r²SCAN+rVV10 gives Sc₄Bi₃ [I-43d, no. 220] a bulk modulus B of 70 GPa.

r²SCAN+rVV10 gives Mg₂In₆Sn [C2/m, no. 12] a bulk modulus B of 47 GPa.

r2SCAN predicts that LiPdSn₂ [R3m, no. 160] has a bulk modulus B of 59 GPa.

r2SCAN gives NiAl₅ [I4/mcm, no. 140] a bulk modulus B of 104 GPa.

r2SCAN gives Sc₅SiS₄ [I4/m, no. 87] a bulk modulus B of 98 GPa.

r2SCAN gives hexagonal potassium germanium fluoride [P6₃mc, no. 186] a bulk modulus B of 29 GPa.

r2SCAN gives AlTiN2 [P4/mmm] a bulk modulus B of 279 GPa.

r²SCAN+rVV10 predicts that Sc₅SbSe₄ [Immm, no. 71] has a bulk modulus B of 86 GPa.

r2SCAN predicts that half-Heusler TiPtGe [F-43m] has a bulk modulus B of 167 GPa.

r2SCAN gives MnCo₄Ga₃ [Pmmm, no. 47] a bulk modulus B of 170 GPa.

r²SCAN+U gives DyMn₂O₅ [Pbam, no. 55] a bulk modulus B of 179 GPa.

r²SCAN+U gives layered LiCrO2 [R-3m] a bulk modulus B of 139 GPa. Experiment gives it a bulk modulus of 161 GPa.

r²SCAN+rVV10 predicts that InSb3Te6 [R3m] has a bulk modulus B of 31 GPa.

r2SCAN predicts that NbSi₂₃O₄₈ [P1, no. 1] has a bulk modulus B of 38 GPa.

r²SCAN+rVV10 predicts that PdSnF₆ [R-3, no. 148] has a bulk modulus B of 37 GPa.

r²SCAN+rVV10 gives BaHf₄Se₈ [R-3m, no. 166] a bulk modulus B of 38 GPa.

r2SCAN predicts that SrAs₂S₄ [P1, no. 1] has a bulk modulus B of 22 GPa.

r²SCAN+rVV10 predicts that K₂AuI [P2₁/m, no. 11] has a bulk modulus B of 17 GPa.

r2SCAN predicts that MoSi₁₅C₁₆ [I-43m, no. 217] has a bulk modulus B of 223 GPa.

r2SCAN predicts that Hf₃Co₂In₃ [Cmcm, no. 63] has a bulk modulus B of 95 GPa.

PBEsol predicts that Cr2B [I4/mcm] has a bulk modulus B of 315 GPa.

r2SCAN gives OsSbTe [P2₁/c, no. 14] a bulk modulus B of 127 GPa.

r²SCAN+rVV10 gives BiScTe₃ [P2₁/m, no. 11] a bulk modulus B of 32 GPa.

r2SCAN predicts that post-perovskite CaRhO₃ has a bulk modulus B of 175 GPa.

r²SCAN+rVV10 predicts that HfTaC₂ [R-3m, no. 166] has a bulk modulus B of 298 GPa.

r2SCAN gives Mg₂Cr₃SbS₈ [R-3m, no. 166] a bulk modulus B of 76 GPa.

PBEsol gives Y₁₅CrAu₁₆ [Fm-3m, no. 225] a bulk modulus B of 96 GPa.

r2SCAN gives ZrTe₄ [P4/mcc, no. 124] a bulk modulus B of 28 GPa.

r2SCAN predicts that Ni5Sn [C2/m] has a bulk modulus B of 188 GPa.

r²SCAN+rVV10 predicts that Ga₂AlN₃ [Cmc2₁, no. 36] has a bulk modulus B of 205 GPa.

r2SCAN gives Zr₆C₂N [P-3m1, no. 164] a bulk modulus B of 132 GPa.

r2SCAN gives FeRh2Cd [P4/mmm] a bulk modulus B of 178 GPa.